DFT results

DFT (PBE) gives Sn2PbBaO6 (space group Pmm2) (under biaxial strain of +2% in the (100) plane, other dimensions fixed) (remark: doubtful) an E(ε) − E(0) of 9.275 meV/atom.
DFT (PBEsol) gives ordered Si0.5Ge0.5 (space group Pmma) (uniaxially strained by -0.8% along [001]) an E(ε) − E(0) of 0.466 meV/atom and a uniaxial stress (tension positive) of -0.833 GPa.
PET-OMat-S (machine-learned potential) gives Mg4Cd3O7 (space group Imm2) (uniaxial [010] strain of +1%, laterally clamped) an E(ε) − E(0) of 0.712 meV/atom and a uniaxial stress (tension positive) of 1.622 GPa.
DFT (PBE) gives CoIrSi2 (space group P2_1) (uniaxially strained by +2% along [100]) an E(ε) − E(0) of 2.377 meV/atom and a uniaxial stress (tension positive) of 3.237 GPa.
MACE-MPA-0 (machine-learned potential) gives Zn2NiLa (space group Cmmm) (uniaxially strained by +3.6% along [010]) an E(ε) − E(0) of 4.111 meV/atom and a uniaxial stress (tension positive) of 1.783 GPa.
MACE-MPA-0 (machine-learned potential) predicts that Al4CoIr (space group Cmmm) (uniaxial [100] strain of +1.5%, laterally clamped) has an E(ε) − E(0) of 3.529 meV/atom and a uniaxial stress (tension positive) of 4.623 GPa.
SevenNet-0+D3(BJ) (machine-learned potential) predicts that AlInCdO4 (space group R3m) (uniaxially strained by -1% along [11-20]) has an E(ε) − E(0) of 0.458 meV/atom and a uniaxial stress (tension positive) of -1.170 GPa.
rev-vdW-DF2 gives Sn2OF2 (space group C2/m) (uniaxial [001] strain of -2.25%, laterally clamped) an E(ε) − E(0) of 2.144 meV/atom and a uniaxial stress (tension positive) of -1.192 GPa.
DFT (PBEsol) predicts that SiCO4 (space group P2) (+4.5% biaxial strain parallel to (001)) has an E(ε) − E(0) of 23.27 meV/atom and an avg. in-plane stress (+ = tension) of 8.367 GPa.
GFN1-xTB (tight binding) predicts that ordered Sn0.2Si0.8C (space group P3m1) (+1.5% biaxial strain parallel to (0001)) has an E(ε) − E(0) of 7.782 meV/atom and an avg. in-plane stress (+ = tension) of 6.964 GPa.
DFT (PBEsol) predicts that Pb3S2Se (space group I4/mmm) (-0.5% biaxial strain in the (001) plane) has an E(ε) − E(0) of 0.709 meV/atom and an avg. in-plane stress (+ = tension) of -0.805 GPa.
DFT-LDA gives a nanosheet of germanium monoselenide (GeSe) (in-plane strain: +3%, biaxial) an E(ε) − E(0) of 14.64 meV/atom and an average in-plane stress (tensile positive) of 1.846 N/m.
DFT (PBE) predicts that V2NbTaO10 (space group Pm) (-0.5% biaxial strain parallel to (100)) has an E(ε) − E(0) of 0.398 meV/atom and an avg. in-plane stress (+ = tension) of -0.450 GPa.
PET-OMat-S (machine-learned potential) predicts that ilmenite LN (+1.2% biaxial strain parallel to (0001)) has an E(ε) − E(0) of 2.891 meV/atom and an avg. in-plane stress (+ = tension) of 3.285 GPa.
GFN1-xTB (tight binding) predicts that hexagonal close-packed ruthenium metal (applied [0001]–[1-100] shear of +2.25%) has an E(ε) − E(0) of 3.007 meV/atom and a shear component of the stress tensor of 3.020 GPa.
PET-OMAD-S+D3(BJ) (machine-learned potential) predicts that chalcopyrite copper gallium selenide (+1.5% biaxial strain parallel to (001)) has an E(ε) − E(0) of 2.159 meV/atom and an avg. in-plane stress (+ = tension) of 1.113 GPa.
Tersoff (force field) predicts that ordered Ge0.25Si0.75 (space group R3m) (-1.2% biaxial strain parallel to (0001)) has an E(ε) − E(0) of 3.923 meV/atom and an avg. in-plane stress (+ = tension) of -2.574 GPa.
DFT (PBE) predicts that titanium orthosilicate (TiSiO4) (space group I-4) (-0.5% biaxial strain parallel to (110)) has an E(ε) − E(0) of 0.332 meV/atom and an avg. in-plane stress (+ = tension) of -0.423 GPa.
SevenNet-0 (machine-learned potential) predicts that a sheet of In3GaSe3S (-2.4% biaxial strain in its plane) has an E(ε) − E(0) of 9.244 meV/atom and an average in-plane stress (tensile positive) of -1.921 N/m.
rigid-ion Morse (force field) gives Ti2CaBaO6 (space group Fm-3m) (-2.4% biaxial strain parallel to (001)) an E(ε) − E(0) of 11.85 meV/atom and an avg. in-plane stress (+ = tension) of -6.769 GPa.
DFT-LDA gives ferruccite (NaBF4) (space group Cmcm) (+2% biaxial strain in the (001) plane) an E(ε) − E(0) of 2.669 meV/atom and an avg. in-plane stress (+ = tension) of 1.881 GPa.
GFN1-xTB (tight binding) gives ordered In0.75Al0.25N (space group Pm) (uniaxially strained by +2% along [100]) an E(ε) − E(0) of 2.190 meV/atom and a uniaxial stress (tension positive) of 2.205 GPa.
EAM (force field) predicts that NiPt2Fe (space group P4/mmm) (+2% biaxial strain parallel to (110)) has an E(ε) − E(0) of 8.451 meV/atom and an avg. in-plane stress (+ = tension) of 5.362 GPa.
CHGNet 0.3.0+D3(BJ) (machine-learned potential) predicts that Al2GaPAs2 (space group P3m1) (+2.25% biaxial strain parallel to (0001)) has an E(ε) − E(0) of 4.691 meV/atom and an avg. in-plane stress (+ = tension) of 1.176 GPa.